1. rhombohedral Sr2AuAs (R-3m, rhombohedral): PBEsol cell volume per atom 30.9 Å³/atom